Simulation summary

| crystal | symmetry | system | theory | mean distance from W to its 6 nearest neighbours [Å] |
|---|---|---|---|---|
| Sn2MoWO8 | No. 44 | 1 + 1 superlattice | r2SCAN | 2.000 |